According to DFT-r2SCAN, the Ir-O pair (Ir on Cu's site and interstitial O) in Cu (space group No. 225) (108-site supercell) has a distance between the iridium and oxygen atoms in the most energetically favorable arrangement found of 4.07 Å.